When a T-phase (P42/nmc) HfO2 (101) film with 5 layers of metal ions and vacuum on both sides (5 adsorbed H2O per face per 45 Å² surface unit cell, indices based on a 3.6 × 3.6 × 5.2 Å unit cell) is calculated with r2SCAN+rVV10 (remark: not checked against measurements; it may have no barrier to the lower form; only metastable), the Δd_1,2/d_bulk (cation layers counted from the surface, average of both surfaces) is 0.9 % and the Δd_2,3/d_bulk (cation layers counted from the surface, average of both surfaces) is 0.2 %. When the gas-phase dissociative electron attachment e⁻ + ZnEtPh → ZnPh⁻ + C2H5 is calculated with PBE0-D3(BJ)//ωB97X-D3(BJ) (remark: not checked against measurements), the Eth (thermochemical, 0 K) is 1.65 eV. When O2(a) → 2 O(a) over Rh(111) predosed with O to 6.0 atoms/nm² (slab area 1.01 × 10⁻¹⁴ cm² per cell) is calculated with r2SCAN+rVV10//rev-vdW-DF2 (remark: the same calculation in rev-vdW-DF2 missed its lab check on clean surfaces' barriers; any barrier to entering the layer is left out; the slab's lower magnetic state isn't used), the saddle-point energy with respect to the gaseous reactant is -0.83 eV. We ran ωB97M(2) with measured sublimation enthalpies and rev-vdW-DF2's formation energy of the solid on the reaction NiCp(NO)(g) + 5 SiH2Cl2(g) → NiSi2(s) + CpH(g) + 3 SiCl2(g) + 4 HCl(g) + NH3(g) + H2O(g) (remark: the same calculation in ωB97M-V missed its lab check) and found that its 298 K reaction enthalpy is 3.64 eV. We ran DFT-PBEsol on wurtzite AlN with Zn on 16.7% of the cation sites and Ta on 8.33% of the cation sites (stress-free, one quasi-random Al36Zn8Ta4N48 cell) (remark: the same calculation in r2SCAN+rVV10 missed its lab check) and found that its high-frequency dielectric constant perpendicular to the c axis is 5.27 and its εzz^∞ (z ∥ c) is 5.61. We ran r2SCAN+rVV10//rev-vdW-DF2 on CH3N(CH3)CH2CHN(CH3)CH3 on Si-terminated CoSi2(111) (remark: the same calculation in rev-vdW-DF2 missed its lab check) and found that its E_f [CH4(g)/NH3(g)/H2(g) reference] is 4.88 eV. We ran a collision-limit estimate on CCSD(T)//PBE0-D3(BJ) on the gas-phase reaction SiH2(NMe2)2 → SiH(NMe2)2 + H (remark: not checked against measurements) and found that its log10 of an upper bound on the high-pressure rate constant in s⁻¹ at 200 °C is -25.6, its log10 of an upper bound on the high-pressure rate constant in s⁻¹ at 300 °C is -18.1 and its log10 of an upper bound on the high-pressure rate constant in s⁻¹ at 400 °C is -12.8. We ran DFT (r2SCAN) on cubic NbN in Fm-3m (under (110)[1-10] shear, all other stress components relaxed) (remark: in r2SCAN the structure is unstable, or nearly so, even before it's strained) and found that its shear stress (true) at 21% applied shear strain is 25.0 GPa. When an O atom (bonded to 2 In and 1 Zn; 3.53 Å from the defect) at an O vacancy (charge 0; the missing O was bonded to 1 In, 1 Ga and 2 Zn; nearest metals Zn at 1.7 Å, Ga at 1.8 Å, Zn at 2.3 Å, In at 2.4 Å and Zn at 2.9 Å) in a-InGaZnO4 obtained at a quenching rate of 3 K ps⁻¹ is calculated with LAK on r2SCAN geometries (remark: such values missed their lab check; a learned potential made the glass), the ¹⁷O quadrupolar coupling constant C_Q is 3.70 MHz. When the reaction Ru(chd)(CO)2* + H2 → RuH(CO)2(chd·H)* (and then RuC8H10O2 leaves to the gas) on amorphous Si3N4 with 4.3 NH2 and 4.3 NH per nm², carrying the product of Ru(chd)(CO)3 → Ru(chd)(CO)2* + CO (1.16 nm² of surface per supercell) is calculated with ωB97M-V//r2SCAN+rVV10 (remark: not checked against measurements; its edge-sharing tetrahedra may be unusually reactive; one patch of a glass that a learned potential made; the slab has a lower form), the activation barrier relative to the adsorbed state is 0.85 eV, the apparent activation energy relative to the separated reactants is 0.62 eV, the final-state energy with products adsorbed, relative to reactants at infinite separation is -0.20 eV, the E(separated products) − E(separated reactants) is 0.59 eV and the by-product desorption energy is 0.79 eV. When an O vacancy near the SiO2/polar-GaN interfaces (interface 1 between GaN (Ga face, (0001)) and amorphous SiO2, 4.4 Å into the SiO2, 2 Si nearest neighbours, EF at VBM (GaN), with respect to O2 molecules) is calculated with DFT (r2SCAN) (remark: one site in one model; not checked against measurements), the formation energy, charge state 0 is 5.85 eV. When a surface N atom (bonded to 4 Ga; 2.3 Å below the surface's top heavy atom; one of 7 alike) of GaN(0001), with three F for every four top Ga atoms is calculated with PBEsol ΔSCF on r2SCAN+rVV10 geometries (remark: its lab check passed, but had no case like this; the slab has an unscreened polarization field; the slab's own field lowers the top's lines by roughly 0.2 eV against the substrate's), the ΔBE(N 1s) vs. the substrate peak is 0.04 eV. When atomic O adsorbed on Ir(111) precovered with 1.9 (MeCp) per nm² (slab area 1.61 × 10⁻¹⁴ cm² per cell) is calculated with r2SCAN+rVV10//rev-vdW-DF2 (remark: the same calculation in rev-vdW-DF2 missed its lab check on clean surfaces; the clean surface's cell may differ in width), the weakening of adsorption relative to the clean surface (positive if weaker) is -0.06 eV. We ran PBE0-D3(BJ)//ωB97X-D3(BJ) on e + NiOF → F + NiO+ + 2e (dissociative ionization, gas phase) (remark: not checked against measurements) and found that its Eth (thermochemical, 0 K) is 13.62 eV. When the hcp Ru(0001) / Hf-terminated CuAl2-type Hf2Si(110) junction (bottom layer named first, 4:1 surface-cell coincidence, residual strain ≤ 2.3%, close-packed rows at 27° to those of the preceding crystal) is calculated with DFT-PBEsol (remark: the same calculation in r2SCAN missed its lab check; an idealized interface), the work of adhesion between lower Ru and upper Hf2Si is 4.54 J/m². We ran r2SCAN+rVV10 on SiMe2Cl2 adsorbed on bare Cu(111) (coverage 1.14 per nm², intact) (remark: this method missed its lab check; at best metastable, as a reacted form is lower in r2SCAN+rVV10) and found that its ΔE_ads (negative means binding) is -0.55 eV. When a Ga atom (bonded to 3 N at 1.99 to 2.03 Å and 1 Al at 2.69 Å; 1.6 Å from the defect's centre; 0.7 Å into the GaN from the interface at the Ga face (0001) of GaN) at an O vacancy (charge 0; 0.8 Å into the amorphous Al2O3 from the interface at the Ga face (0001) of GaN) in a stack of Al2O3/GaN(0001) interface is calculated with PBEsol ΔSCF on HSE06 geometries (remark: atoms' shifts narrowly missed their lab check; one small model of the interface; the glass has partly ordered), the ΔBE (Ga 2p, same atom, with defect minus without) is -0.44 eV, the initial-state contribution to the Ga 2p core-level shift relative to the same atom without the defect is -0.01 eV and the contribution of final-state screening to the gallium 2p XPS shift compared with the same atom without the defect is -0.43 eV. When a Si dangling bond (backed by three Si, a centre of the Pb family) near the interface of SiO2 on a Si(110) substrate (0.7 Å into the Si from interface 2, total charge 0, reaction: Si• + H2O → Si-OH + H) is calculated with HISS + transition-state theory with a kT/h prefactor (remark: one path at one site in one model; the bonds that change differ from those named; the released atom ends up bonded, not free; the products have a lower arrangement; not checked against measurements), the log10 kr (s⁻¹, ZPE-corrected, T = 125 °C) is 5.9 and the log10 kr (s⁻¹, ZPE-corrected, T = 400 °C) is 9.0. We ran DFT (r2SCAN) on cubic LuB12 in Fm-3m (r2SCAN lattice parameters and atomic positions) and found that its ballistic conductance per unit area across the (001) plane is 0.363 ×10¹⁵ S/m², its ballistic conductance per unit area across the (110) plane is 0.414 ×10¹⁵ S/m² and its ballistic conductance per unit area across the (111) plane is 0.424 ×10¹⁵ S/m². We ran hybrid DFT (HSE06) on a boron-on-nitrogen antisite in cubic BN in F-43m (lowest-energy structure taken separately for each charge) (remark: not checked against measurements) and found that its thermodynamic transition level ε(-1/-2) relative to the valence band maximum at a hydrostatic volumetric strain of -1.5% is 3.902 eV, its thermodynamic transition level ε(-1/-2) relative to the valence band maximum at a hydrostatic volumetric strain of +1.5% is 3.840 eV, its defect level (-1/-2) above Ev with -2% biaxial strain in the (001) plane, in the energetically preferred orientation is 3.944 eV, its defect level (-1/-2) above Ev with +2% biaxial strain in the (001) plane, in the energetically preferred orientation is 3.733 eV and its ε(-1/-2) − E_VBM for the lowest-energy orientation under [110] uniaxial stress at +1% strain is 3.831 eV. We ran r2SCAN+rVV10//rev-vdW-DF2 on AlHF2(a) → AlHF(a) + F(a) on the Mo(110) facet (remark: the same calculation in rev-vdW-DF2 missed its lab check) and found that its saddle-point energy with respect to the gaseous reactant is -2.22 eV. We ran r2SCAN+rVV10 on the reaction Mo(CO)6 → Mo(CO)5* + CO at a full inhibitor layer of 1,2,4-triazole (bound by triazole + OH* → C2H2N3* + H2O; 3.4 per nm²) on amorphous SiO2 with 4.1 OH per nm² (1.45 nm² cell) (remark: not checked against measurements; one patch of a glass that a learned potential made; the slab has a lower form) and found that its apparent activation energy relative to the separated reactants is 1.19 eV, its activation barrier relative to the adsorbed state is 1.80 eV, its change in transition-state energy due to the inhibitor (inhibited − uninhibited, most favorable site on each) is 0.81 eV, its final-state energy with products adsorbed, relative to reactants at infinite separation is 0.97 eV and its E(separated products) − E(separated reactants) is 1.13 eV. When a (110) superlattice of rutile TiO2 and GeO2 (2 and 2 cation planes in turn, stress-free, space group Pmma, the ideal rutile cell's axes a ≤ b) is calculated with DFT (LDA) (remark: the same calculation in r2SCAN+rVV10 missed its lab check; the soft mode is very sensitive to the pseudopotentials; undoped rutile TiO2 comes out much too soft), the soft-mode frequency along the a axis is 192 cm-1, the soft-mode wavenumber along b is 192 cm-1, the polar soft-mode frequency ωSM along c is 75 cm-1, the fraction of the a-axis ionic permittivity due to the soft mode is 0.14, the fraction of the b-axis ionic permittivity due to the soft mode is 0.14 and the Δε_soft/ε_ion along c is 0.66. When the etch step (*O)(*Si)(*SiH)SiF + HF(g) + H2O(g) → (*Si)(*SiH)SiF2···*OH + H2O(g) (HF adding across the Si-O back bond, with H2O as the proton's relay; O inserted in one of its back bonds) on Si(100)-2×1 with the dangling bond of every dimer atom saturated by one H (simulation box with 1.18 nm² in-plane area) is calculated with HSE06-D3(BJ)//r2SCAN+rVV10 with a ωB97M-V cluster correction (remark: r2SCAN+rVV10 missed its lab check on barriers), the Ea (from the adsorbed state) is 0.81 eV, the ETS (relative to separated reactants) is -0.03 eV and the transition-state energy relative to the adsorbed products is 0.23 eV. When the gas-phase dissociative electron attachment e⁻ + Mo(MeCp)(NO) → Mo(NO) + MeCp⁻ is calculated with PBE0-D3(BJ)//ωB97X-D3(BJ) (remark: not checked against measurements; a ground state's spin is unsure), the Eth (thermochemical, 0 K) is 1.92 eV. We ran detailed balance with unit sticking on r2SCAN+rVV10//rev-vdW-DF2 on CH3C(NH)NH2/Co(0001) (remark: the same calculation in rev-vdW-DF2 missed its lab check on binding energies) and found that its log10 k_des(200 °C) in s⁻¹ is 1.9, its log10 k_des(300 °C) in s⁻¹ is 4.8 and its log10 k_des(400 °C) in s⁻¹ is 6.9. When a Zn atom (bonded to 4 O; 2.75 Å from the defect) at interstitial H (charge +1; as a hydroxyl; nearest metals Ga at 2.4 Å, Ga at 2.5 Å, Ga at 2.5 Å, Zn at 2.6 Å and Zn at 2.7 Å) in a-Ga-Zn-O (cation ratio Ga:Zn = 1:1) is calculated with HSE06 on r2SCAN geometries (remark: such values missed their lab check; a learned potential made the glass), the ⁶⁷Zn C_Q is -11.4 MHz. We ran DFT-PBEsol on vacancy-compensated Mg-doped Pca2₁ ZrO2, Mg on 3.12% of cation sites and vacancies on 1.56% of O sites (biaxially strained (-3%) (001) film, single Zr31MgO63 SQS, coherent polarization reversal through the tetragonal structure) (remark: not checked against measurements) and found that its polarization reversal barrier is 32.4 meV per formula unit, its energy difference between the reversed and initial states at fixed dopant positions is 10.5 meV per formula unit and its Ps along c (ΔP/2) is 59.1 μC/cm². When tetragonal (P42/nmc) ZrO2 with Si on 12.5% of the cation sites, with the dopants filling adjacent cation planes in turn, normal to the polar phase's a axis (stress-free, Zr28Si4O64 cell) is calculated with r2SCAN+rVV10 (remark: the tetragonal cell is distorted, and is tetragonal only on average), the effective coordination number of Si is 4.0, the mean bond length of silicon atoms is 1.656 Å, the effective coordination number of Zr is 6.6, the mean bond length of zirconium atoms is 2.145 Å, the effective coordination number of O is 2.7 and the mean bond length of oxygen atoms is 2.018 Å. When an antimony-for-lead substitution in rhombohedral Pb2ZrTiO6 in R3m (Wyckoff 3a site, 9-fold coordinated by O, mean neighbour distance 2.77 Å) is calculated with DFT (r2SCAN), the net atomic charge of Sb from Bader analysis, defect charge state +3 is 2.85 e and the net atomic charge of Sb from Bader analysis, defect charge state +1 is 1.95 e. We ran DFT (r2SCAN) on a Zn atom (bonded to 4 O; 2.77 Å from the defect) at interstitial H (charge +1; as a hydroxyl; nearest metals Zn at 2.6 Å, Ga at 2.7 Å, Zn at 2.8 Å, Zn at 2.8 Å and In at 2.9 Å) in a-InGaZnO (In:Ga:Zn = 5:1:6) (remark: such values missed their lab check; a learned potential made the glass) and found that its ⁶⁷Zn C_Q is 30.1 MHz and its EFG tensor asymmetry is 0.56. We ran DFT (r2SCAN) on oxygen at an interstitial site paired with fluorine at an interstitial site in diamond-cubic Ge (defect charge +1, lattice constants taken from experiment) (remark: such values missed their lab check; one k-point can split like atoms by about 0.3 eV) and found that its initial-state Ge 2p BE shift vs. pristine bulk (one atom, 1.3 Å from defect center) is 0.68 eV, its initial-state Ge 2p BE shift vs. pristine bulk (one atom, 2.2 Å from defect center) is 1.01 eV, its germanium 2p initial-state chemical shift in binding energy, referenced to the perfect lattice and averaged over the 2 atoms in the lower-valued of 2 distinct sets lying 3.1 Å from the centre of the defect is 0.15 eV, its initial-state ΔEB(Ge 2p) w.r.t. perfect crystal (one atom at r = 3.1 Å from defect center, higher-valued of 2 site types at this r) is 0.24 eV, its initial-state Ge 2p core-level binding-energy shift relative to the perfect crystal, averaged over 2 atoms 3.4 Å from the defect center is 0.28 eV and its initial-state Ge 2p BE shift vs. pristine bulk (one atom, 3.7 Å from defect center) is 0.13 eV.